Formula, Symmetry, System, Theory, Remark, Result, observed
VSiC2, P3m1, "(11-20) surface plane, film thickness 4.7 Å", PBEsol, -, mean nearest-neighbor separation 1.843 Å; extent of the slab's atomic coordinates along the surface normal 3.321 Å; shortest interatomic contact 1.794 Å, -
NiIr2Si6, Immm, -, MACE-MPA-0 (machine-learned potential), -, Hill shear modulus 35.41 GPa; polycrystalline Young's modulus (Hill) 99.51 GPa; maximum phonon frequency at Γ (simulation cell) 354.2 cm⁻¹, -
PbSnZnSe3, P3m1, "neutral Pb vacancy defect, supercell of 24 atoms", rev-vdW-DF2, -, N(E) within ~0.4 eV of EF 0.195 states/eV per atom, -
Al2In2P2AsSb, Pmm2, -, r2SCAN+D3(BJ)-ATM, -, "hole conductivity effective mass (directional harmonic mean) 0.207 m₀; Hill shear modulus 35.79 GPa; polycrystalline Young's modulus (Hill) 91.48 GPa; maximum phonon frequency at Γ (simulation cell) 389.1 cm⁻¹; isotropic Poisson ratio (VRH) 0.278; hardness (Vickers, empirical estimate) 5.404 GPa", -
AlGa5As6, Cm, -, PBE, without LO-TO splitting, highest phonon wavenumber at q = 0 (without LO–TO splitting) 341 cm⁻¹, -
TiMoN2, P-6m2, "(11-20) surface plane, film thickness 4.3 Å", LDA, -, N(E) within ~0.2 eV of EF 0.868 states/eV per atom, -
Ti3NbN4, P4/mmm, "neutral interstitial C atom, supercell of 32 atoms", r2SCAN, -, N(E) within ~0.4 eV of EF 0.394 states/eV per atom, -
AlIr, R-3m, -, BLYP, -, N(E) within ~0.4 eV of EF 0.524 states/eV per atom, -
Cd5Zn5S2Te8, P1, "substitutional Al impurity at the Zn site (site 1 of 5), on 1 of 10 sublattice sites", PBE+D3, -, theoretical largest energy gap near the Fermi level 0.598 eV; theoretical HOMO-LUMO energy gap ΔEHL 0.000 eV, -
InGa2N3, P3m1, -, LDA, -, length of lattice vector a 3.262 Å; unit-cell parameter c 8.067 Å, -
ScGa3O6, Cm, -, PBEsol, -, length of lattice vector a 11.14 Å; unit-cell edge length b 3.053 Å; unit-cell parameter c 6.467 Å, -
full-Heusler TiAlRu2, -, "(110) surface plane, film thickness 4.3 Å", PBE, -, E_vac − EF 4.60 eV, -
Cs2PbCdBrCl5, Pmmm, -, PBEsol, -, enthalpy of formation -1.50 eV per atom, -
NbSnS4, C2/m, -, optB88-vdW, -, N(E) within ~0.2 eV of EF 0.404 states/eV per atom, -
SiCO4, C222_1, "substitutional Ge impurity at the Si site, on 1 of 4 sublattice sites", PBEsol, -, length of lattice vector a 6.277 Å; unit-cell edge length b 6.284 Å; unit-cell parameter c 6.282 Å; volume change per atom 1.234 %, -
CrNb2CN2, Imm2, "(010) surface plane, film thickness 8.6 Å", LDA, -, magnetic moment per atom 0.40 μB per atom, -
LaPt2Si2, P4/nmm, "(110) surface plane, film thickness 8.5 Å", r2SCAN+SOC, doubtful: it includes the strain energy of another functional's geometry, E_surf 1.28 J/m^2, -
NbS2Cl2, C2/m, "atomically thin sheet, thickness 1 layer", LDA, -, electron affinity χ 4.26 eV, -
sillimanite (Al2SiO5), Pnma, "neutral Al vacancy (4-fold site), 32-atom cell, from the pure elements", MACE-MPA-0 (machine-learned potential), -, defect formation enthalpy ΔHf 12.68 eV, -
MgHgCd2Te4, I-4, -, PBEsol, -, enthalpy of formation -0.43 eV per atom, -
rock-salt titanium nitride, -, "(110) surface plane, film thickness 9.0 Å", BLYP, -, E_vac − EF 2.90 eV, TiN (Fm-3m): work function = 3.74 eV (approximate value)
aluminum nitride, Fm-3m, "(001) surface plane, film thickness 6.1 Å", revPBE, doubtful: it includes the strain energy of another functional's geometry, E_surf 1.09 J/m^2, -
YSc4N5, R-3m, "substitutional O impurity at the N site (site 2 of 3), on 1 of 15 sublattice sites", MACE-MPA-0 (machine-learned potential), -, substitution energy -3.37 eV, -
SnSiO4, C222_1, -, PBEsol, -, electron effective mass 0.54 m₀, -
IrCoAl2, P4/mmm, -, PBEsol, -, N(E) within ~0.4 eV of EF 0.330 states/eV per atom; spin polarization around the Fermi energy 9.59 %; highest spin moment of any atom 0.200 Bohr magnetons, -
InGaO3, R32, "neutral antisite Ga on the In sublattice, supercell of 40 atoms", PW91, -, theoretical largest energy gap near the Fermi level 1.570 eV; theoretical HOMO-LUMO energy gap ΔEHL 1.570 eV, "undoped InGaO3 (β-Ga2O3 type, C2/m): band gap = 3.3 eV (approximate)"
Si3Ge5, P-43m, -, HSE03, -, theoretical band gap 0.73 eV, -
AlBNP, P-6m2, "substitutional O impurity at the N site, on 1 of 12 sublattice sites", PBE+D3(BJ), -, length of lattice vector a 3.161 Å; unit-cell parameter c 6.386 Å; average bond length at the dopant site (3 nearest neighbors) 1.864 Å; volume change per atom -1.763 %, -
Ba4Sr, I4/m, "(100) surface plane, film thickness 10.8 Å", PBE, -, E_vac − EF 0.70 eV, -
Ge2Ga2Te5, P-3m1, -, rVV10, -, length of lattice vector a 4.198 Å; unit-cell parameter c 16.84 Å; density ρ 5.961 g/cc; mean nearest-neighbor separation 2.884 Å; mean interatomic distance between gallium and its 3 nearest neighbouring atoms 2.785 Å, -
Hf2Ti2AuZn, Cm, -, WC, -, N(E) within ~0.4 eV of EF 0.716 states/eV per atom, -
TiPdGe, P-62m, "(10-10) surface plane, film thickness 15.4 Å", PET-OMat-S (machine-learned potential), -, E_surf 1.56 J/m^2, -